r2SCAN run on wurtzite AlN with Lu on 8.33% of the cation sites, (0001) film at -1% biaxial strain, one quasi-random Al44Lu4N48 cell, single domain (remark: the same calculation in r2SCAN+rVV10 missed its lab check) finished: d33,f (clamped film, out-of-plane) = 4.07 pm/V
optB88-vdW//r²SCAN+rVV10 run on bare C54-TiSi2(001), reaction Mo(cht)(CO)3 → C10H7MoO3* + H* (by C-H scission; Mo(cht)(CO)3 = tricarbonyl(cycloheptatriene)molybdenum), 1.57 nm² cell (remark: r2SCAN+rVV10 missed its lab check on barriers; a lower path may exist; other bonds change too; the slab has a lower form) finished: TS energy relative to separated reactants = -1.73 eV, max ΔE‡ from a minimum on the path = 1.18 eV
HSE06 on r²SCAN geometries run on amorphous Ga-Zn mixed oxide with a molar Ga-to-Zn ratio of 1:2, O vacancy (charge +1; the missing O was bonded to 4 Zn; nearest metals Zn at 1.7 Å, Zn at 2.1 Å, Zn at 2.1 Å, Zn at 2.6 Å and Zn at 3.2 Å) (remark: not checked against measurements; a learned potential made the glass; this form is never the stable one in HSE06) finished: second-moment width √M2 of the full In, Ga and H ESR hyperfine envelope = 4.7 mT, residual In, Ga and H hyperfine-induced ESR width without the dominant nucleus (SD of the full spectrum about its centre) = 1.7 mT, unpaired-spin participation ratio relative to the cell size (about 160 atoms) = 0.060
optB88-vdW//rev-vdW-DF2 run on Ru(10-11) with adsorbed CHCOH (remark: the same calculation in rev-vdW-DF2 missed its lab check on binding energies) finished: harmonic free energy of adsorption at 10 Pa and 200 °C = -2.52 eV, harmonic free energy of adsorption at 10 Pa and 300 °C = -2.24 eV, harmonic free energy of adsorption at 10 Pa and 400 °C = -1.97 eV
PBE0-D3(BJ)//ωB97X-D3(BJ) run on the gas-phase ion-pair formation e⁻ + IrF(CO) → IrF⁻ + CO⁺ + e⁻ (remark: not checked against measurements) finished: thermodynamic threshold (T = 0 K) = 15.31 eV
HSE06 on r²SCAN geometries run on amorphous In-Ga-Zn oxide (In:Ga:Zn = 1:2:1), In atom (neighbours O at 2.04, 2.07, 2.12, 2.15 and 2.18 Å; nearest metal In at 3.14 Å; 2.37 Å from the defect) at an O vacancy (charge +2; the missing O was bonded to 2 In and 1 Ga; nearest metals In at 2.4 Å, Ga at 2.6 Å, Ga at 2.8 Å, In at 3.0 Å and Ga at 3.2 Å) (remark: such values missed their lab check, which had only other elements; a learned potential made the glass) finished: QCC C_Q for In-115 = -207 MHz, electric field gradient asymmetry parameter = 0.81
r²SCAN+rVV10 run on AlN(10-10) with 1 ML NH2 atop surface Al and 1 ML H atop surface N (one per site), band of the wag of NH2 bonded to Al (mixed with the torsion of NH2 bonded to Al; 5 modes per cell) at the reacting site before the step N-H* + HfCl4 → N-HfCl3* + HCl, cell area 0.9 nm² (remark: less sure, as it couples to atoms that were held) finished: harmonic vibrational frequency (intensity-weighted average) = 621 cm-1, harmonic wavenumber after deuteration (H → D) = 458 cm-1
transition-state theory with Eckart tunneling on ωB97M-V//ωB97X-D3(BJ) run on gas-phase reaction of Ru(CH2CHCHCH2)(CO)2 with NH3 giving the oxidative-addition product RuH(CH2CHCHCH2)(NH2)(CO)2 (remark: this method missed its lab check on rates; part of the path wasn't followed, so the barrier may be higher; may be far slower at low pressure) finished: log10 of the high-pressure-limit rate constant (cm³ molecule⁻¹ s⁻¹) at 100 °C = -26.6, log10 of the high-pressure-limit rate constant (cm³ molecule⁻¹ s⁻¹) at 200 °C = -23.9, log10 of the high-pressure-limit rate constant (cm³ molecule⁻¹ s⁻¹) at 300 °C = -22.1, log10 of the high-pressure-limit rate constant (cm³ molecule⁻¹ s⁻¹) at 400 °C = -20.8
transition-state theory on optB88-vdW//r²SCAN+rVV10 (no better than guessing on published processes) run on bare W(110) versus amorphous Si3N4 with 4.3 NH2 and 4.3 NH per nm², initial uptake of MoCl5 after the inhibitor p-toluidine (100 Pa; a layer with a one-molecule gap in each cell wherever it stays), precursor at 10 Pa (remark: r2SCAN+rVV10 missed its lab check on sticking probabilities; first steps on ideal surfaces, not a film's selectivity; one patch of a glass that a learned potential made; the slab has a lower form; this approach missed its lab check on selectivity; uptake on Si3N4 may be too high; uptake on W(110) may be too high) finished: log10(R_W(110)/R_Si3N4) for uptake at 250 °C = 0.0, log10(R_W(110)/R_Si3N4) for uptake at 400 °C = 0.0, log10(R_W(110)/R_Si3N4) for uptake at 550 °C = 0.4
CCSD(T) with measured sublimation enthalpies and rev-vdW-DF2's formation energy of the solid run on NiSi2(s) formation via Ni(CH2CHCH2)2(g) + 2 SiH3N(CH3)2(g) → NiSi2(s) + 2 CH3CHCH2(g) + 2 CH3NCH2(g) + 3 H2(g) finished: reaction enthalpy ΔH at T = 298 K = -0.28 eV
r²SCAN on r²SCAN+rVV10 geometries run on amorphous Si3N4 slab terminated by NH2 (4.3 nm⁻²) and NH (4.3 nm⁻²), C atom (bonded to H, 2 C and Zr; one of 5 alike) of intact adsorbed ZrCp(NMe2)3, coverage = 0.86/nm2 (remark: one small patch, and a learned potential made the glass; the surface is metastable, as it has a lower form; partly dissociated, with a bond stretched by over 18%; a bond of the surface opens) finished: ground-state q_Bader(C) = -0.20 e, Bader charge on C in the core-hole state, including the charge of the hole = -1.26 e, increase in the adsorbate's Bader electron population with the core hole (an overestimate of the charge transfer) = 0.11, initial-state C 1s CLS range over like atoms (max − min) = 0.22 eV
scalar-relativistic r²SCAN run on neutral In atom interacting with a neutral Pb atom in vacuum, lowest-energy electronic state found finished: HOMO level at 2.6 Å separation = -4.59 eV
r2SCAN run on V_O near the a-HfO2/a-In3GaZn2O8 interface, 3.4 Å deep in the a-HfO2 layer measured from interface 2, bonded to 4 Hf (remark: one site in one model; shallow levels aren't counted; a lower structure may be missing) finished: Fermi-level-independent charge state in the band gap of amorphous In3GaZn2O8 = 2 e
r2SCAN run on Si solute at the Σ5(310)[001] STGB in bcc Mo, solute concentration at the boundary of 1 atom/0.78 nm² (remark: not checked against measurements) finished: energy change on moving the solute from a substitutional site in bulk Mo to its most stable site on either fracture surface = -1.60 eV
detailed balance with unit sticking on RPBE//rev-vdW-DF2 run on AlCpI2 adsorbed on Al-terminated γ-TiAl(110) (remark: the same calculation in rev-vdW-DF2 missed its lab check on binding energies; some starts fell apart, so it may be short-lived) finished: log10 of the desorption rate constant in s⁻¹ at 200 °C = 11.9, log10 of the desorption rate constant in s⁻¹ at 300 °C = 12.8, log10 of the desorption rate constant in s⁻¹ at 400 °C = 13.5
transition-state theory on rev-vdW-DF2//r²SCAN+rVV10 run on clean Si(001)-2×1, with one As atom just under the site, reaction SiH2Cl2(g) → SiHCl2* + H* (dissociative adsorption) at the two atoms of one dimer (bare Si and bare Si), 2.36 nm² cell (remark: r2SCAN+rVV10 missed its lab check on barriers) finished: log rate (base 10, s⁻¹ per free site) with the gas at 1 Torr as the initial state, at 400 °C = 1.0, log rate (base 10, s⁻¹ per free site) with the gas at 1 Torr as the initial state, at 600 °C = 1.1, log rate (base 10, s⁻¹ per free site) with the gas at 1 Torr as the initial state, at 800 °C = 1.2, log rate (base 10, s⁻¹ per free site) with the gas at 1 Torr as the initial state, at 1000 °C = 1.3, log10[k(400 °C)/s⁻¹], starting from the adsorbed state = 9.9, log10[k(600 °C)/s⁻¹], starting from the adsorbed state = 10.4
DD-PBE0 on HSE06 geometries run on wurtzite gallium nitride, oxygen–fluorine defect pair (O_N–F_i), charge +1, spin 1/2, about C1 symmetry, nucleus: O with 4 Ga at 1.94 to 2.14 Å, part of the defect, 3.91 Å from the atom with the most spin (remark: this charge is never the stable one) finished: a_iso(¹⁷O) = 0.35 MHz, ¹⁷O anisotropic hfi parameter (A∥ − a)/2 = -0.39 MHz, ¹⁷O quadrupole coupling constant = -2.33 MHz, net unpaired spin inside the atomic Voronoi polyhedron = 0.001 electrons
LDA run on rutile TiO2 with 1 Al for Ti and 1 Ta for Ti in 8 formula units, lowest arrangement found, (110) film at 0% biaxial strain, space group Cm, the ideal rutile cell's axes a ≤ b (remark: not checked against measurements; for one orientation of the dopants; undoped rutile TiO2 comes out much too soft; includes local shifts around the defects) finished: mean polar displacement Δ_Ti along a = 0.017 Å, mean Ti polar displacement ⟨ub⟩ = 0.017 Å, average polar displacement of Ti along c = 0.033 Å
ωB97M-V//ωB97X-D3(BJ) run on the gas-phase reaction CH3C(O)OH + Si(O)(OSiH3)3 → CH2C(O)OH + Si(OH)(OSiH3)3, second reactant: a molecular model of a non-bridging oxygen, which is an Si-O radical; surface modeled: silica finished: κ_Eckart (highest TS, 100 °C) = 1, κ_Eckart (highest TS, 200 °C) = 1, κ_Eckart (highest TS, 300 °C) = 1, κ_Eckart (highest TS, 400 °C) = 1
optB88-vdW//rev-vdW-DF2 run on Rh(cyclo[C(CH2)CHCHCHCH])(chd) adsorbed on Rh(211), chd: 1,3-cyclohexadiene (remark: the same calculation in rev-vdW-DF2 missed its lab check; a bond is so stretched that an adsorbate may be little more than its pieces) finished: formation energy, ΔE_form, using solid Rh, CH4 gas and H2 gas as references = 9.00 eV
PBEsol + dilute-defect thermodynamics run on niobium disilicide (P6222), interstitial niobium, Nb interstitial sharing a Si site with the Si atom, Nb-Si axis ≈ ⟨2-12⟩ (remark: not checked against measurements) finished: E_f^eff (300 °C, stoichiometric) = 5.88 eV, effective formation energy at 300 °C with 0.2 at.% excess Nb = 3.64 eV, effective formation energy at 300 °C with 0.2 at.% excess Si = 8.03 eV
rev-vdW-DF2 run on MoO2 on Mo/N-terminated β-Mo2N(001) finished: shortest bond from adsorbate Mo to surface Mo = 2.63 Å, shortest interfacial O–Mo bond, adsorbate O to surface Mo = 2.02 Å, Mo–O bond distance in the adsorbate = 1.87 Å
RPBE run on H-decorated Σ3(111)/[1-10] coherent twin GB in fcc-Cu, 1.51 solutes per nm² of boundary (remark: the same calculation in r2SCAN missed its lab check; the solute's site lies off the boundary plane) finished: most negative segregation energy among the sites, from the most stable site in bulk Cu (negative = attractive) = 0.00 eV
r2SCAN run on Σ5 (310)[001] symmetric tilt grain boundary in bcc Ta finished: shortest Ta–Ta interatomic distance = 2.64 Å
r2SCAN run on an O vacancy with added NH near the interface of amorphous HfO2 on amorphous In2O3, 0.6 Å into the amorphous In2O3 from interface 1 (remark: one site in one model; the glass itself may hold the carrier; the passivant doesn't stay bonded at the defect; includes a wider rearrangement of the stack; the same calculation in HSE06 missed its lab check) finished: Fermi level above the amorphous In2O3 VBM at which charge states +4 and +2 have equal formation energy = 0.56 eV
r²SCAN+rVV10 run on MFM capacitor at 0 V (ferroelectric: tetragonal P4mm BaTiO3 (001), both electrodes: Au (001)), 16 cation planes thick, ending in TiO2 below and BaO above, fcc Au strained to fit the film, abrupt single-domain model, polarized toward the top interface, reached by spontaneous reversal from the opposite polarity, at the interface that the polarization points toward (remark: not checked against measurements) finished: vertical distance between the outermost film cations and the electrode's surface plane = 3.21 Å, buckling of the interfacial electrode plane = 0.12 Å, total Bader charge in the interface-side half of the electrode slab = -1.74 e/nm², ⟨q_Bader⟩ of the film's outermost O atoms = -1.24 e, maximum height of the film's O atoms above its outermost cation plane = -0.17 Å
a collision-limit estimate on ωB97M-V//PBE0-D3(BJ) with Lindemann falloff run on the gas-phase reaction CF3CHCHC(CF3)O → CF2CHCHC(CF3)O + F (remark: not checked against measurements) finished: upper bound on the rate constant as log10(k/s⁻¹), 300 °C, 100 Pa N2 = -22.0
r2SCAN run on F_O in amorphous In-Ga-Zn-O (In:Ga:Zn = 3:1:2), q = +1, fluoride, d(F–In) = 2.14 Å, 2.16 Å, 2.26 Å (remark: a learned potential made the glass) finished: harmonic wavenumber of the highest localised defect vibration (host immobilised) = 426 cm-1, Bader charge q_Bader of that F = -0.78 e
r²SCAN+rVV10 run on fluorinated m-HfO2(-111), F areal density 18.3 × 10¹⁴ cm⁻², reaction Hf* + 4 F* + 3 C2H6(g) → Hf vacancy + HfF(C2H5)3(g) + 3 HF(g) at a top Hf atom (originally bonded to already come out onto the surface, 6.3 Å from its site, and has 6 F), on a reconstructed surface, cell area 1.31 nm² (remark: this method missed its lab check on which materials etch; the surface has many rebuilt forms, and lower ones may exist; the surface is metastable, as it has a lower form) finished: total reaction energy per atom removed = 10.32 eV
PBE0-D3(BJ)//ωB97X-D3(BJ) run on gas-phase dissociative electron attachment e⁻ + ZnMe(NEtMe) → Zn(NEtMe)⁻ + CH3 (remark: not checked against measurements) finished: thermodynamic threshold (T = 0 K) = 1.86 eV
RPBE//r²SCAN+rVV10 run on amorphous RuO2 film on Ru(0001) bearing 3.8 OH/nm² (model of the native oxide on Ru), MoCl5 adsorbed, 1.57 nm² supercell (remark: not checked against measurements; includes a change of the surface's moments; includes a rearrangement of the surface; its electronic state is in doubt; one patch of a glass that a learned potential made) finished: E_ads of the molecule (negative = bound) = -0.68 eV
r²SCAN+rVV10 run on amorphous SiO2 with 4.1 OH per nm², reaction O-H* + benzaldehyde → O-(benzaldehyde·H)*, 1.45 nm² cell (remark: this method missed its lab check on barriers; one patch of a glass that a learned potential made; the slab has a lower form) finished: Ea from the adsorbed state = 1.45 eV, TS energy relative to separated reactants = 0.11 eV